Compound, Symmetry, System, Functional, Remark, Result
amorphous oxide of Ga and Zn in the atomic ratio 5:1, -, "H atom (neighbours Ga at 1.55 Å (which has 3 O); nearest O at 2.56 and 2.57 Å) at interstitial H (charge -1; as H on metal; nearest metals Ga at 1.5 Å, Ga at 2.5 Å, Ga at 2.8 Å, Ga at 2.9 Å and Ga at 2.9 Å)", HSE06 on r2SCAN geometries, "such values missed their lab check, which had only other elements; a learned potential made the glass; usually not the lowest form at this charge; includes a lasting rearrangement of the glass", quadrupole coupling C_Q of ²H 0.084 MHz; field-gradient asymmetry η 0.05
cubic diamond (C), -, "substitutional Mg dopant complexed with a substitutional N dopant, charge -1, C3v symmetry, atom: the defect's N, with 3 C and 1 Mg as neighbours", r2SCAN, -, "on-site force constant (stiffest axis, with all other atoms held) 46.8 eV/Å²; on-site force constant (middle axis, with all other atoms held) 43.4 eV/Å²; on-site force constant (softest axis, with all other atoms held) 42.5 eV/Å²"
the gas-phase protolysis RuH2(PF3)4 + HCl → RuHCl(PF3)4 + H2, -, -, transition-state theory with Eckart tunneling on PW6B95-D3(BJ)//ωB97X-D3(BJ) (ωB97X-V for some structures), the same calculation in ωB97M-V missed its lab check on rates, "log10 of the rate constant in cm³ molecule⁻¹ s⁻¹ (100 °C, high-pressure limit) -34.3; log10 of the rate constant in cm³ molecule⁻¹ s⁻¹ (200 °C, high-pressure limit) -29.7; log10 of the rate constant in cm³ molecule⁻¹ s⁻¹ (300 °C, high-pressure limit) -26.7; log10 of the rate constant in cm³ molecule⁻¹ s⁻¹ (400 °C, high-pressure limit) -24.6"
amorphous oxide of Ga and Zn in the atomic ratio 2:1, -, "O atom (of a hydroxyl; neighbours Ga at 1.90 Å (which has 4 O), Ga at 1.93 Å (4 O); H at 1.000 Å; 1.0 Å from the defect) at interstitial H (charge +1; as a hydroxyl; nearest metals Ga at 2.4 Å, Zn at 2.5 Å, Ga at 2.5 Å, Ga at 2.6 Å and Zn at 3.3 Å), 1 eV broadening, energies calibrated against the measured ZnO peak", r2SCAN with a full core hole, such values missed their lab check; a learned potential made the glass, onset of the O K-edge absorption (where the cross-section reaches 0.25 Mb) 534.21 eV; centroid of the O K-edge absorption (over 528 to 548 eV) 539.77 eV; peak energy of the O K-edge absorption (1st of 2 peaks) 535.8 eV; peak energy of the O K-edge absorption (2nd of 2 peaks) 539.0 eV
N5 Ta4, No. 87, "C bound to the Ta vacancy, C with 1 N in its first shell, host N relaxed away from lattice positions, Ta vacancy formation included, chemical potentials from diamond and elemental Ta", r2SCAN+rVV10 on rescaled r2SCAN geometries, not checked against measurements; a site further from the vacancy may bind it more, solution energy (without zero-point energy) 5.18 eV
monoclinic HfO2, -, "S substituting for O complexed with W substituting for Hf, lowest-energy configuration for each charge state", HSE06, the supercell may bias an open shell's anisotropy; its two charges lie on unlike sites or axes; not checked against measurements, transition level above the valence band top at a hydrostatic volume change of -1.5% (+2/+1) 2.927 eV; transition level above the valence band top at a hydrostatic volume change of +1.5% (+2/+1) 2.549 eV; transition level above the valence band top at -2% biaxial strain in the (001) plane (+2/+1) 2.660 eV; transition level above the valence band top at +2% biaxial strain in the (001) plane (+2/+1) 2.822 eV; transition level above the valence band top at -1% strain under uniaxial stress along [100] (+2/+1) 2.786 eV; transition level above the valence band top at +1% strain under uniaxial stress along [100] (+2/+1) 2.666 eV
hexagonal La2O3, P-3m1, "F on O's site next to Zr on La's site, charge 0, on the O site with 6 La at 2.73 Å, atom: O with 1 Zr at 2.13 Å and 4 La at 2.72 to 2.77 Å, 2.1 Å from the defect", PBEsol ΔSCF on r2SCAN geometries, such values missed their lab check, core-level O 1s binding-energy shift (relative to the same site in the perfect crystal) 0.45 eV; core-level O 1s binding-energy shift (relative to the mean over O's sites in the perfect crystal) 0.19 eV
decomposition of SiCl4* to SiCl3* + Cl* on Co/Si-terminated CoSi(100) preloaded with 1.9 (EtCp)/nm², -, in-plane cell area 1.56 nm², harmonic transition-state theory on r2SCAN+rVV10//rev-vdW-DF2, "the same calculation in rev-vdW-DF2 missed its lab check on clean surfaces' barriers; DFT didn't follow the whole path; the slab's lower magnetic state isn't used; may be too fast, as any rise to the separated fragments isn't counted", log10 of the forward rate constant in s⁻¹ (200 °C) 7.6; log10 of the forward rate constant in s⁻¹ (300 °C) 8.5; log10 of the forward rate constant in s⁻¹ (400 °C) 9.1
bare bixbyite In2O3(111), -, "etch step ClF3(g) → ClF2 (on 1 In and 1 O) + F (on 2 In) (ClF3 breaking its Cl-F bond), 1.78 nm² cell", r2SCAN+rVV10, not checked against measurements; a lower path may exist, reverse barrier 2.29 eV
single tungsten adatom on Cu(111) whose surface layer is a quarter Pd, -, -, RPBE, the same calculation in r2SCAN+rVV10 missed its lab check on metal adatoms; the added element's arrangement is assumed, adsorption energy from the free atom (negative if bound) -2.721 eV
Al3 Ru2, No. 139, "Al vacancy migration, host-atom diffusion", optB86b-vdW on r2SCAN geometries, not checked against measurements; an upper bound; activation energies built on it missed their lab check, migration barrier (within the (001) plane) 0.77 eV; upper bound on the migration barrier (in all three dimensions) 3.24 eV
monoclinic (P21/c) ZrO2 with Ti on 12.5% of the cation sites, -, "clamped to the polar phase's (111) plane at +2% biaxial strain, in its own lowest orientation, one quasi-random Zr28Ti4O64 cell", r2SCAN+rVV10, not checked against measurements; the polar phase is strongly distorted, energy relative to the polar Pca21 film -8.3 meV per formula unit